Relaxed structures from a DFT study of an ordered monolayer of the phosphonic acid C12H27O3P (R-PO(OH)2 → RPO3H* + ½ H2, R = dodecyl) on bare WC(0001), ending in W

They can include metastable forms, forms that only their symmetry keeps from distorting, and reference structures, such as a clean host or a free molecule. Many lattices were held, and may come from another functional. Learned potentials proposed many of the starting structures, and made any amorphous part.

A slab (21 C, 26 H, 3 O, 1 P and 12 W atoms), relaxed in rev-vdW-DF2 with the first 9 atoms held:
63
Lattice="-2.5176 -4.3607 0 2.5176 -4.3607 0 0 0 48" pbc="T T F"
W 0 -5.814 1
W 0 -2.907 1
W 0 0 1
C -0.839 -4.361 2.416
C 1.678 -2.907 2.416
C -0.839 -1.454 2.416
W 0 -5.814 3.833
W 0 -2.907 3.833
W 0 0 3.833
C -0.84 -4.361 5.257
C 1.678 -2.908 5.256
C -0.839 -1.453 5.257
W 0 -8.72 6.684
W -0.002 -5.815 6.683
W 0.001 -2.908 6.683
C -0.842 -4.358 8.124
C 1.675 -2.91 8.124
C -0.837 -1.451 8.124
W 0.003 -5.816 9.492
W -0.01 -2.903 9.515
W 0.002 -0.005 9.521
O -0.2 -2.807 11.726
O 0.021 -0.18 11.698
O 0.214 -5.653 11.833
H -0.109 -4.706 11.941
P -0.694 -1.436 12.188
H 1.806 -3.605 13.988
C -0.606 -1.405 13.992
H 0.463 -1.579 14.214
H -1.161 -2.271 14.394
H 0.348 -4.386 14.613
C 1.454 -4.442 14.619
H -0.611 -6.472 16.032
H -1.945 -4.351 16.021
C 1.985 -4.271 16.044
H 1.638 -5.11 16.679
C 1.599 -2.945 16.694
H 0.496 -2.874 16.774
H 0.815 -7.178 17.979
H -0.381 -4.944 18.046
C -0.288 -7.106 18.072
C -0.652 -5.776 18.727
H 1.933 -3.578 18.739
H 0.766 -1.354 18.85
H 1.124 -5.618 19.954
C 0.024 -5.562 20.081
H -0.08 -3.4 20.066
C -0.342 -4.236 20.744
H -0.24 -6.397 20.759
H -1.441 -4.183 20.874
H 1.438 -4.072 21.966
C 0.338 -4.027 22.097
H 0.227 -1.865 22.106
H 0.083 -4.869 22.768
C -0.037 -2.71 22.772
H -1.137 -2.662 22.893
H -0.788 -6.91 24.009
C 0.63 -2.511 24.134
H -2.018 -4.694 24.176
H 0.372 -3.359 24.793
C 0.235 -1.198 24.806
H 1.665 -5.516 24.98
H -1.783 -5.432 25.779

A slab (21 C, 26 H, 3 O, 1 P and 12 W atoms), relaxed in rev-vdW-DF2 with the first 9 atoms held:
63
Lattice="-2.5176 -4.3607 0 2.5176 -4.3607 0 0 0 48" pbc="T T F"
W 0 -5.814 1
W 0 -2.907 1
W 0 0 1
C -0.839 -4.361 2.416
C 1.678 -2.907 2.416
C -0.839 -1.454 2.416
W 0 -5.814 3.833
W 0 -2.907 3.833
W 0 0 3.833
C -0.84 -4.361 5.256
C 1.679 -2.907 5.257
C -0.839 -1.453 5.257
W -0.001 -5.814 6.683
W -2.516 -4.36 6.684
W 0.001 -2.909 6.683
C -0.835 -7.268 8.124
C -0.84 -4.364 8.124
C -0.838 -1.45 8.124
W 0.01 -5.821 9.515
W 2.514 -4.36 9.521
W -0.001 -2.904 9.492
O 0.19 -5.936 11.725
O 2.354 -4.43 11.697
O 0.034 -2.64 11.833
H 1.015 -2.45 11.943
P 1.624 -5.677 12.188
C 1.604 -5.579 13.99
H -1.509 -4.586 13.99
H 0.918 -4.74 14.207
H 1.131 -6.49 14.396
H 1.062 -1.877 14.621
C 0.459 -0.948 14.621
H -0.287 -8.202 16.014
C -2.183 -4.759 16.044
H -0.273 -3.747 16.036
C -0.844 -4.427 16.699
H -0.223 -1.115 16.678
H -0.232 -5.347 16.785
H -1.604 -2.857 17.976
H 0.925 -2.771 18.044
C -0.991 -3.775 18.073
H -1.563 -4.446 18.743
C 0.343 -3.42 18.728
H 0.948 -4.339 18.855
H -0.413 -1.799 19.945
H -0.405 -6.092 20.061
C 0.187 -2.721 20.078
C -1.001 -6.729 20.743
H -0.404 -3.364 20.759
H -0.407 -7.654 20.885
H -1.759 -5.095 21.943
C -1.168 -6.021 22.087
H 0.758 -5.032 22.096
C 0.156 -5.677 22.766
H 0.746 -2.297 22.762
H 0.75 -6.603 22.9
H -0.599 -4.057 23.983
C -0.014 -4.986 24.119
H 1.933 -4.002 24.159
H -0.62 -5.63 24.783
C 1.318 -4.662 24.793
H -0.616 -1.219 24.974
H 1.174 -4.16 25.762

A slab (21 C, 26 H, 3 O, 1 P and 12 W atoms), relaxed in rev-vdW-DF2 with the first 9 atoms held:
63
Lattice="-2.5176 -4.3607 0 2.5176 -4.3607 0 0 0 48" pbc="T T F"
W 0 -5.814 1
W 0 -2.907 1
W 0 0 1
C -0.839 -4.361 2.416
C 1.678 -2.907 2.416
C -0.839 -1.454 2.416
W 0 -5.814 3.833
W 0 -2.907 3.833
W 0 0 3.833
C -0.84 -4.361 5.256
C 1.679 -2.908 5.256
C -0.839 -1.453 5.257
W 0 -5.815 6.683
W 0 -2.907 6.683
W 0 0 6.684
C -0.835 -7.269 8.125
C 1.678 -5.812 8.124
C -0.843 -4.363 8.122
W -0.002 -5.807 9.514
W -0.002 -2.908 9.491
W 0.001 -0.002 9.524
O 0.003 -5.605 11.709
O 2.37 -4.452 11.714
O 0.228 -3.025 11.826
H 0.892 -2.277 11.92
P 0.923 -4.483 12.193
C 0.938 -4.564 13.998
H -1.031 -5.453 14.06
H 1.572 -5.441 14.222
H 1.475 -3.68 14.389
H -0.996 -3.779 14.609
C -0.438 -4.734 14.652
H 0.281 -6.161 16.099
C -0.328 -5.235 16.094
H 0.268 -1.859 16.101
H 0.236 -4.504 16.708
C -1.674 -5.532 16.751
H -2.275 -4.603 16.815
H -0.937 -7.085 18.058
H -0.947 -2.785 18.116
C 0.978 -1.798 18.139
H -0.962 -5.484 18.8
C -0.361 -2.133 18.794
H 1.559 -5.567 18.908
H 0.377 -3.746 20.031
H -2.151 -3.792 20.131
C -0.217 -2.818 20.152
C -1.552 -3.156 20.812
H 0.374 -2.172 20.83
H 0.378 -6.586 20.946
H -0.815 -4.788 22.027
H 1.701 -4.832 22.163
C -1.4 -3.857 22.162
C 2.305 -4.189 22.834
H -0.797 -3.221 22.838
H 1.718 -3.258 22.962
H 0.527 -1.449 24.059
H 0.508 -5.848 24.219
C -0.056 -0.517 24.19
C 1.126 -5.195 24.858
H -1.969 -4.235 24.856
H 0.548 -4.275 25.042
H 1.263 -5.704 25.825

A slab (45 C, 52 H, 6 O, 2 P and 28 W atoms), relaxed in rev-vdW-DF2 with the first 21 atoms held:
133
Lattice="-7.5529 -7.2678 0 2.5176 -4.3607 0 0 0 48" pbc="T T F"
W -5.035 -8.721 1
W -2.518 -7.268 1
W -5.035 -5.814 1
W 0 -5.814 1
W -2.518 -4.361 1
W 0 -2.907 1
W 0 0 1
C -3.357 -8.721 2.416
C -5.874 -7.268 2.416
C -0.839 -7.268 2.416
C -3.357 -5.814 2.416
C -0.839 -4.361 2.416
C 1.678 -2.907 2.416
C -0.839 -1.454 2.416
W -5.035 -8.721 3.833
W -2.518 -7.268 3.833
W -5.035 -5.814 3.833
W 0 -5.814 3.833
W -2.518 -4.361 3.833
W 0 -2.907 3.833
W 0 0 3.833
C -3.358 -8.722 5.261
C -5.873 -7.267 5.26
C -0.841 -7.269 5.257
C -3.359 -5.817 5.26
C -0.84 -4.361 5.256
C 1.679 -2.906 5.258
C -0.838 -1.453 5.256
W -5.035 -8.721 6.691
W -7.552 -7.266 6.684
W -2.521 -7.27 6.688
W -5.036 -5.815 6.694
W 0 -5.815 6.68
W -2.521 -4.363 6.683
W 0.001 -2.907 6.682
C -3.353 -8.721 8.138
C -5.876 -7.266 8.132
C -0.847 -7.277 8.113
C -3.362 -5.82 8.136
C -0.845 -4.349 8.109
C 1.673 -2.91 8.129
C -0.823 -1.453 8.112
W 0 -5.812 9.448
W -5.031 -8.719 9.503
W -2.492 -7.256 9.526
W -5.039 -5.818 9.538
W -2.504 -4.358 9.505
W 2.507 -4.365 9.516
W -0.023 -2.915 9.531
O -7.38 -7.364 11.682
O -5.069 -5.62 11.74
O -0.026 -2.728 11.703
O -2.301 -7.362 11.76
O -5.283 -8.854 11.859
H -2.465 -5.491 11.941
O -2.747 -4.53 11.861
H -4.961 -9.799 11.965
P -4.345 -4.376 12.244
P 0.655 -1.458 12.192
H 1.009 -4.858 13.566
C 0.441 -1.366 13.975
H -3.796 -7.777 14.074
C -4.359 -4.346 14.054
H -1.565 -2.185 14.082
H -6.557 -7.747 14.325
C -1.063 -1.22 14.276
H -3.82 -9.502 14.444
H -1.215 -7.844 14.35
H -3.855 -5.257 14.426
H 0.875 -2.254 14.467
C -3.258 -8.567 14.631
H -0.711 -4.172 15.232
C 1.183 -5.109 15.702
H -0.859 -5.822 15.845
H 1.736 -4.165 15.882
H -5.198 -7.261 16.006
C -0.301 -4.875 15.984
C -3.281 -8.237 16.128
H -2.687 -7.318 16.306
H -0.927 -1.476 16.43
H -5.289 -8.956 16.494
C -4.706 -8.025 16.641
H -2.782 -9.04 16.705
H -2.447 -3.372 16.974
C -0.55 -4.335 17.39
H 0.021 -3.393 17.522
H -2.594 -5.02 17.597
C -2.02 -4.078 17.713
H -6.746 -6.634 17.814
C -4.826 -7.586 18.1
H -0.131 -5.041 18.133
H -4.253 -6.649 18.253
H -6.848 -8.305 18.374
C -6.283 -7.361 18.511
H -4.359 -8.339 18.764
H -1.617 -6.937 18.779
C -2.218 -3.529 19.125
H -1.648 -2.584 19.23
H -4.248 -4.226 19.404
C -1.16 -7.641 19.501
H 1.689 -3.01 19.582
C -6.47 -6.865 19.944
H -1.767 -4.23 19.854
H -5.903 -5.924 20.085
H 1.569 -4.669 20.176
C 2.133 -3.723 20.305
H -3.237 -6.137 20.631
H -6.026 -7.592 20.651
C -1.315 -7.094 20.92
H -0.745 -6.148 21.008
H -3.34 -7.792 21.241
C -2.764 -6.849 21.337
H 0.015 -2.247 21.348
H -3.36 -3.435 21.634
C -5.629 -10.467 21.726
H -5.066 -9.521 21.854
H -0.112 -3.905 21.943
C 0.454 -2.961 22.074
H -5.189 -11.179 22.45
H -4.836 -5.339 22.49
C -2.901 -6.315 22.763
H -2.317 -5.378 22.854
H -4.942 -6.993 23.131
H 0.835 -5.835 23.112
C -4.352 -6.061 23.17
H -2.435 -7.03 23.466
C 0.239 -2.437 23.494
H 0.813 -1.5 23.624
H -1.817 -3.122 23.762
C -1.233 -2.188 23.823
H -4.427 -5.661 24.193
H 0.666 -3.157 24.216
H -1.362 -1.78 24.837

A slab (45 C, 52 H, 6 O, 2 P and 28 W atoms), relaxed in rev-vdW-DF2 with the first 21 atoms held:
133
Lattice="-5.0353 5.8142 0 -2.5176 -7.2678 0 0 0 48" pbc="T T F"
W -2.518 -4.361 1
W -5.035 -2.907 1
W -2.518 -1.454 1
W -5.035 0 1
W 0 0 1
W -2.518 1.454 1
W -5.035 2.907 1
C -3.357 -5.814 2.416
C -3.357 -2.907 2.416
C -5.875 -1.454 2.416
C -0.839 -1.454 2.416
C -3.357 0 2.416
C -5.875 1.454 2.416
C -3.357 2.907 2.416
W -2.518 -4.361 3.833
W -5.035 -2.907 3.833
W -2.518 -1.454 3.833
W -5.035 0 3.833
W 0 0 3.833
W -2.518 1.454 3.833
W -5.035 2.907 3.833
C -3.356 -5.815 5.257
C -3.357 -2.906 5.257
C -5.875 -1.452 5.259
C -0.839 -1.454 5.259
C -3.357 0 5.26
C -5.872 1.454 5.258
C -3.356 2.907 5.258
W -2.517 -4.359 6.682
W -5.036 -2.905 6.685
W -2.517 -1.451 6.688
W -5.035 -0.001 6.689
W -2.52 1.453 6.686
W -5.033 2.908 6.687
W -5.034 5.813 6.688
C -3.363 -5.827 8.112
C -3.369 -2.893 8.111
C -5.871 -1.448 8.135
C -0.841 -1.447 8.133
C -3.36 -0.005 8.136
C -5.858 1.453 8.115
C -3.354 2.91 8.126
W -2.513 -7.236 9.521
W -2.52 -4.353 9.452
W -5.04 -2.93 9.523
W -2.514 -1.484 9.522
W -5.032 0.021 9.537
W -2.506 1.455 9.501
W -5.057 2.906 9.508
O -5.276 -2.92 11.634
O -4.788 0.041 11.692
O -7.472 -1.487 11.78
O -2.596 -1.428 11.775
H -0.997 -2.335 11.926
H -1.481 0.854 11.904
O -2.453 1.12 11.853
O -5.058 3.231 11.858
P -3.389 -0.193 12.229
P -4.139 4.557 12.222
H -4.247 -3.007 13.828
H -2.583 2.741 13.869
C -6.392 -2.79 14.016
C -3.517 -0.137 14.037
C -5.078 -3.526 14.334
H -4.348 -0.805 14.319
H -3.835 0.89 14.292
H -6.376 -1.754 14.401
H -1.955 -1.555 14.441
H -1.405 0.125 14.424
H -4.734 3.973 14.483
C -2.23 -0.531 14.758
H -3.292 -5.212 15.579
H -2.631 -3.577 15.553
C -4.773 -3.651 15.825
C -3.372 -4.221 16.067
H -4.852 -2.657 16.311
C -2.312 -0.492 16.288
H -3.013 2.98 16.323
H -0.794 -1.999 16.528
H -0.175 -0.349 16.511
H -3.152 -1.125 16.635
H -2.539 0.537 16.628
C -0.999 -0.976 16.902
H -6.491 -0.037 17.304
H -5.889 1.624 17.285
C -3.001 -4.343 17.543
C -6.615 0.954 17.786
H -3.113 -3.354 18.03
H -3.725 -5.009 18.053
H -6.306 -2.331 18.402
C -0.906 -0.997 18.426
H -4.417 3.29 18.438
H -1.705 -1.635 18.85
H -1.077 0.019 18.832
C -4.569 4.302 18.865
H -4.734 -0.672 19.121
H -4.116 0.985 19.088
C -6.274 0.85 19.272
C -4.867 0.331 19.574
H -6.399 1.847 19.74
H -1.98 -5.62 19.769
H -4.69 -2.899 20.195
H -2.795 2.718 20.234
C -4.323 4.242 20.371
C -5.438 -3.548 20.692
H -6.975 -2.02 20.813
H -5.082 3.595 20.851
H -3.054 -1.266 21.022
H -2.431 0.386 20.981
C -4.593 0.259 21.077
C -3.203 -0.255 21.45
H -4.737 1.265 21.517
H -5.357 -0.386 21.552
H -2.966 -3.501 21.941
H -3.584 -5.154 21.98
C -5.113 -3.635 22.183
C -3.7 -4.158 22.45
H -5.231 -2.637 22.646
H -3.333 2.978 22.685
H -0.795 -0.18 22.923
H -1.424 -1.84 22.966
C -2.973 -0.304 22.962
C -1.587 -0.819 23.347
H -3.75 -0.94 23.426
H -3.124 0.708 23.382
H -6.825 0.036 23.745
H -6.211 1.702 23.709
C -3.344 -4.256 23.934
C -1.925 -4.773 24.176
H -4.071 -4.919 24.439
H -3.462 -3.262 24.403
H -1.45 -0.842 24.44
H -1.693 -4.835 25.25

A slab (45 C, 52 H, 6 O, 2 P and 28 W atoms), relaxed in rev-vdW-DF2 with the first 21 atoms held:
133
Lattice="-7.5529 -7.2678 0 2.5176 -4.3607 0 0 0 48" pbc="T T F"
W -5.035 -8.721 1
W -2.518 -7.268 1
W -5.035 -5.814 1
W 0 -5.814 1
W -2.518 -4.361 1
W 0 -2.907 1
W 0 0 1
C -3.357 -8.721 2.416
C -5.874 -7.268 2.416
C -0.839 -7.268 2.416
C -3.357 -5.814 2.416
C -0.839 -4.361 2.416
C 1.678 -2.907 2.416
C -0.839 -1.454 2.416
W -5.035 -8.721 3.833
W -2.518 -7.268 3.833
W -5.035 -5.814 3.833
W 0 -5.814 3.833
W -2.518 -4.361 3.833
W 0 -2.907 3.833
W 0 0 3.833
C -3.359 -8.723 5.258
C -5.875 -7.269 5.26
C -0.839 -7.268 5.256
C -3.359 -5.814 5.256
C -0.838 -4.36 5.259
C 1.678 -2.907 5.262
C -0.838 -1.454 5.26
W -5.036 -8.723 6.689
W -2.52 -7.267 6.681
W -5.038 -5.813 6.685
W 0.004 -5.814 6.683
W -2.516 -4.36 6.68
W 0.002 -2.906 6.692
W 0 -0.001 6.692
C -5.872 -10.174 8.138
C -3.366 -8.735 8.119
C -5.871 -7.264 8.135
C -0.829 -7.266 8.109
C -3.369 -5.802 8.108
C -0.834 -4.356 8.127
C -0.841 -1.46 8.133
W -2.515 -7.27 9.45
W -5.034 -8.706 9.528
W -5.014 -5.798 9.54
W -0.027 -5.818 9.512
W -2.532 -4.365 9.497
W 0.007 -2.918 9.534
W 0.005 -0.01 9.505
O -5.235 -8.61 11.735
O -5.024 -5.989 11.732
O -0.219 -5.746 11.707
O -7.339 -7.119 11.831
O -2.294 -4.192 11.82
O 0.037 -3.12 11.756
H -5.16 -10.543 11.95
H -2.556 -3.225 11.895
P -5.731 -7.245 12.219
P -0.697 -4.375 12.204
H -1.212 -6.622 13.771
C -5.698 -7.259 14.03
C -0.72 -4.524 14.002
H -5.968 -9.398 14.162
H -4.626 -7.213 14.298
H -2.561 -5.634 14.324
H 0.339 -4.576 14.314
H -6.155 -6.317 14.387
C -1.473 -5.789 14.447
H -1.146 -3.607 14.444
H 0.11 -1.214 14.448
C -6.357 -8.492 14.662
H -3.887 -3.96 15.472
C -1.145 -6.211 15.877
H -0.043 -6.241 15.999
H -2.818 -7.564 16.143
H 1.278 -3.489 16.137
C -6.114 -8.609 16.171
C -1.713 -7.585 16.226
H -5.024 -8.563 16.366
H -1.507 -5.455 16.6
H -0.216 -2.674 16.611
H -6.555 -7.74 16.7
C 0.885 -2.649 16.743
H -3.978 -5.822 17.211
C -3.833 -3.701 17.62
H -2.727 -3.69 17.706
H -2.936 -9.475 17.876
C -4.349 -5.097 17.962
H 1.1 -5.064 17.983
C 1.224 -2.919 18.21
H -5.23 -10.143 18.347
H -1.68 -7.34 18.377
H -0.391 -4.317 18.566
C 0.712 -4.286 18.672
H 0.804 -2.121 18.853
H -4.068 -7.684 19.001
C -3.938 -5.551 19.361
H -2.833 -5.526 19.442
H -5.547 -6.971 19.653
C -4.441 -6.944 19.735
H -1.545 -2.439 19.779
H -4.307 -4.818 20.105
C 1.09 -4.663 20.104
H 2.192 -4.628 20.217
H -0.519 -6.081 20.394
C 0.584 -6.052 20.499
H -4.147 -9.503 20.845
H 0.69 -3.907 20.807
C -4.025 -7.362 21.145
H -2.92 -7.335 21.22
H -5.631 -8.776 21.466
C -4.527 -8.744 21.556
H -1.681 -4.247 21.574
H -4.391 -6.608 21.869
C -1.553 -2.112 21.918
H -0.45 -2.09 22.025
H -3.173 -3.523 22.182
C -2.07 -3.501 22.294
H 0.578 -5.728 22.641
H -6.762 -6.934 22.716
C -4.124 -9.13 22.979
H -3.021 -9.094 23.064
C -4.629 -10.512 23.392
H -1.858 -6.079 23.378
H 1.823 -3.289 23.353
H -4.506 -8.367 23.683
C -1.7 -3.928 23.715
H -0.599 -3.91 23.823
H -3.333 -5.339 24.034
C -2.232 -5.314 24.078
H -4.319 -10.772 24.416
H -2.087 -3.179 24.431
H -1.931 -5.613 25.094

A slab (24 C, 26 H, 3 O, 1 P and 16 W atoms), relaxed in rev-vdW-DF2 with the first 12 atoms held:
70
Lattice="-5.0353 -2.9071 0 2.5176 -4.3607 0 0 0 48" pbc="T T F"
W -2.518 -4.361 1
W 0 -2.907 1
W -2.518 -1.454 1
W 0 0 1
C -0.839 -4.361 2.416
C -3.357 -2.907 2.416
C 1.678 -2.907 2.416
C -0.839 -1.454 2.416
W -2.518 -4.361 3.833
W 0 -2.907 3.833
W -2.518 -1.454 3.833
W 0 0 3.833
C -0.839 -4.36 5.259
C -3.357 -2.906 5.258
C 1.678 -2.907 5.258
C -0.839 -1.453 5.26
W -2.519 -4.36 6.686
W 2.516 -4.359 6.687
W 0.001 -2.906 6.685
W -2.515 -1.453 6.688
C -0.826 -4.358 8.119
C -3.367 -2.897 8.116
C 1.667 -2.921 8.122
C -0.834 -1.447 8.134
W -2.512 -4.371 9.457
W -5.015 -2.898 9.541
W -0.02 -2.901 9.521
W -2.525 -1.461 9.509
O -0.233 -2.827 11.725
O 0.056 -0.197 11.712
O 0.258 -5.638 11.932
H -0.021 -4.676 11.996
P -0.65 -1.44 12.238
H -3.483 -5.281 13.574
H -3.415 -3.572 14.005
C -0.384 -1.495 14.022
C -3.902 -4.529 14.27
H -0.925 -2.373 14.418
H -0.806 -0.594 14.5
H -1.68 -5.87 15.125
H -1.506 -4.193 15.649
C -3.542 -4.931 15.699
C -2.037 -5.139 15.878
H 0.965 -2.965 15.957
H -3.908 -4.173 16.418
H -2.322 -2.229 16.689
H 0.406 -4.913 17.207
C -1.644 -5.611 17.277
C -0.142 -5.848 17.44
H -2.189 -6.547 17.512
H -1.983 -4.871 18.028
H -0.423 -2.933 18.258
C -2.272 -1.966 18.838
H -0.225 -1.261 18.791
C -0.771 -2.2 19.011
H -2.818 -2.903 19.066
H -0.1 -5.589 19.587
H 1.467 -3.644 19.838
H -3.384 -4.877 20.369
C -0.391 -2.689 20.409
H -0.931 -3.632 20.624
C 1.111 -2.913 20.59
H -0.747 -1.96 21.163
H -4.172 -2.875 21.406
H -1.485 -5.573 22.012
C 1.495 -3.396 21.989
C -2.036 -6.519 22.153
H 0.956 -4.338 22.207
H 1.139 -2.663 22.737
H -4.301 -2.546 23.152

A slab (24 C, 26 H, 3 O, 1 P and 16 W atoms), relaxed in rev-vdW-DF2 with the first 12 atoms held:
70
Lattice="-5.0353 -2.9071 0 2.5176 -4.3607 0 0 0 48" pbc="T T F"
W -2.518 -4.361 1
W 0 -2.907 1
W -2.518 -1.454 1
W 0 0 1
C -0.839 -4.361 2.416
C -3.357 -2.907 2.416
C 1.678 -2.907 2.416
C -0.839 -1.454 2.416
W -2.518 -4.361 3.833
W 0 -2.907 3.833
W -2.518 -1.454 3.833
W 0 0 3.833
C -3.356 -5.814 5.259
C -0.84 -4.36 5.258
C -3.357 -2.907 5.258
C -0.84 -1.453 5.258
W -0.002 -5.814 6.686
W -2.519 -4.36 6.689
W -5.034 -2.907 6.685
W 0.001 -2.906 6.686
C -3.352 -5.808 8.134
C -0.85 -4.349 8.118
C -3.368 -2.923 8.125
C -0.827 -1.451 8.118
W -2.495 -4.355 9.546
W 2.499 -4.354 9.519
W -0.011 -2.912 9.506
W -2.513 -1.465 9.457
O 2.268 -4.294 11.721
O -2.463 -4.589 11.769
O 0.226 -2.722 11.826
H -0.037 -1.754 11.913
P -3.217 -5.824 12.233
H -1.268 -0.786 13.799
C -3.262 -5.969 14.036
H -0.104 -4.13 14.277
H -2.21 -6.048 14.364
H -3.672 -5.038 14.468
C 0.972 -4.306 14.46
H -1.563 -2.475 15.424
C 1.202 -4.748 15.906
H -0.52 -6.06 16.008
H -0.225 -0.448 16.099
C -1.944 -1.756 16.177
H 0.807 -3.995 16.615
H -1.809 -4.394 17.005
H -3.336 -3.708 17.572
C -1.681 -2.311 17.575
C -2.245 -3.72 17.768
H -0.589 -2.326 17.763
H -2.109 -1.631 18.337
H -2.103 -6.382 18.584
H 1.4 -2.797 19.143
C -1.991 -4.297 19.16
C -2.545 -5.709 19.344
H -0.901 -4.301 19.359
H -2.432 -3.626 19.922
H 0.107 -1.103 20.179
C -2.293 -6.282 20.739
H 1.091 -4.774 20.72
H -1.203 -6.292 20.937
C -0.338 -0.423 20.931
H -2.731 -5.605 21.498
H -0.254 -3.094 21.769
C -0.104 -0.99 22.331
H -1.773 -2.393 22.369
H -4.053 -3.908 22.541
C -0.679 -2.395 22.508
H 1.968 -4.669 23.079
H -0.471 -2.799 23.511

A slab (24 C, 26 H, 3 O, 1 P and 16 W atoms), relaxed in rev-vdW-DF2 with the first 12 atoms held:
70
Lattice="-5.0353 2.9071 0 0 -5.8142 0 0 0 48" pbc="T T F"
W 0 -2.907 1
W -2.518 -1.453 1
W 0 0 1
W -2.518 1.454 1
C -0.839 -4.361 2.416
C -3.357 -2.907 2.416
C -0.839 -1.453 2.416
C -3.357 0 2.416
W 0 -2.907 3.833
W -2.518 -1.453 3.833
W 0 0 3.833
W -2.518 1.454 3.833
C -0.84 -4.36 5.257
C -3.356 -2.906 5.259
C -0.84 -1.454 5.258
C -3.356 -0.001 5.258
W 0 -2.907 6.683
W -2.517 -1.453 6.688
W -0.001 0.001 6.682
W -2.517 1.452 6.685
C -0.854 -4.371 8.113
C -3.351 -2.906 8.134
C -0.85 -1.441 8.122
C -3.338 -0.002 8.123
W -5.032 -0.002 9.448
W -0.001 -5.801 9.498
W -2.52 -1.459 9.546
W -2.526 1.452 9.54
O -2.651 -4.259 11.697
O -4.856 -2.834 11.81
O -2.622 -1.631 11.8
H -0.42 -0.676 12.054
P -3.248 -2.956 12.22
H -4.27 0.752 13.605
C -3.297 -3.158 14.015
H -2.262 -3.406 14.31
C -4.257 1.514 14.409
H -3.562 -2.205 14.498
H -0.252 -0.995 14.49
H -0.067 -3.816 15.272
H -2.876 0.337 15.567
C -3.866 0.812 15.709
C -4.887 -0.245 16.133
H -0.813 -2.656 16.374
H -3.738 1.552 16.522
H -0.658 0.105 16.897
H -3.484 -1.597 17.072
C -4.437 -1.09 17.323
C -0.433 -5.04 17.752
H -1.388 -4.533 17.994
H -4.207 -0.427 18.179
H -1.248 -1.778 18.539
H -4.07 2.334 18.712
C -5.025 2.843 18.951
C -1.023 -1.102 19.388
H -1.977 -0.591 19.624
H -4.799 -2.299 19.801
H -1.848 -3.639 20.191
H -4.66 0.464 20.353
C -0.578 -1.931 20.592
C -1.61 -2.966 21.039
H -2.56 -2.453 21.29
H -0.35 -1.254 21.438
H -2.439 0.287 21.842
H -0.208 -4.313 21.984
C -1.158 -3.804 22.236
C -2.199 0.978 22.668
H -3.139 1.467 22.971
H -0.926 -3.131 23.082
H -1.846 0.374 23.518

A slab (24 C, 26 H, 3 O, 1 P and 16 W atoms), relaxed in rev-vdW-DF2 with the first 12 atoms held:
70
Lattice="-5.0353 -2.9071 0 2.5176 -4.3607 0 0 0 48" pbc="T T F"
W -2.518 -4.361 1
W 0 -2.907 1
W -2.518 -1.454 1
W 0 0 1
C -0.839 -4.361 2.416
C -3.357 -2.907 2.416
C 1.678 -2.907 2.416
C -0.839 -1.454 2.416
W -2.518 -4.361 3.833
W 0 -2.907 3.833
W -2.518 -1.454 3.833
W 0 0 3.833
C -0.839 -4.36 5.258
C -3.357 -2.908 5.259
C 1.679 -2.907 5.258
C -0.84 -1.452 5.258
W -2.516 -7.266 6.688
W -0.002 -5.814 6.686
W -2.519 -4.36 6.685
W 0.001 -2.906 6.685
C -3.339 -5.811 8.124
C -0.848 -4.369 8.118
C -3.364 -2.91 8.135
C -0.845 -1.439 8.115
W -2.51 -4.352 9.523
W 2.499 -4.368 9.543
W 0.004 -2.905 9.455
W -2.506 -1.452 9.507
O -2.556 -7.059 11.748
O -2.315 -4.44 11.737
O -2.749 -1.601 11.818
H -2.464 -2.558 11.922
P -1.831 -5.812 12.23
C -1.751 -5.727 14.028
H -1.403 -4.698 14.229
H 1.103 -2.818 14.208
H -0.893 -0.856 14.311
H -3.46 -2.04 14.362
C -3.048 -6.037 14.794
C 1.862 -4.602 15.201
H 0.327 -0.595 15.569
H -3.057 -5.421 15.712
H -1.997 -2.568 15.929
H -0.164 -4.455 15.964
C 0.825 -4.812 16.304
C -1.809 -1.895 16.791
H 1.09 -4.168 17.167
H -0.84 -2.219 17.216
H -1.367 -6.136 17.393
H -3.203 -4.202 17.542
C -2.914 -2.077 17.832
C -3.026 -3.499 18.38
H -0.218 -5.737 18.673
H -2.058 -3.8 18.826
H -0.069 -0.451 18.966
H 0.595 -2.877 19.117
C -4.139 -3.663 19.415
C 0.775 -2.179 19.959
H -3.965 -2.961 20.255
H -3.294 -5.395 20.405
H -1.303 -2.038 20.546
H -0.636 -4.462 20.704
C -0.337 -2.341 20.995
C -0.46 -3.763 21.545
H -0.161 -1.64 21.834
H 0.505 -4.066 21.992
H -2.556 -3.639 22.146
C -1.577 -3.911 22.578
H -1.652 -4.945 22.952
H -1.404 -3.252 23.444
